DFT results

| crystal | case | theory | remark | result |
|---|---|---|---|---|
| perovskite SrHfO3 with 1 Bi for Sr and 1 Na for Sr in 8 formula units | lowest arrangement found, stress-free, space group Pm, pseudocubic axes a ≤ b ≤ c | DFT (LDA) | not checked against measurements; functionals give different space groups; the cell is polar, so this may be a frozen ferroelectric's response; includes local shifts around the defects | P_ion (formal charges) 5.2 μC/cm² |
| Al2O3(1-102) (α phase, hydroxylated, terminal OH: 4.1 nm⁻², bridging OH: 4.1 nm⁻²) | C atom (bonded to 3 H and C) of intact adsorbed EtOH, coverage 0.82 × 10¹⁴ cm⁻² | r²SCAN+rVV10 | - | d(C–H) 1.09 Å; C–C bond length 1.51 Å; height h above the top non-H atom of the adsorbate-free slab 2.0 Å |